Computed values

Within r2SCAN, CaH2Pd (No. 63) is found to have a net magnetization of 0.00 μ_B/atom.